Calculated properties

PBE+D3(BJ) gives triclinic MoTe4Br [P-1] (under 2 GPa) a harmonic average of the effective mass of holes over crystal directions of 0.446 m_0.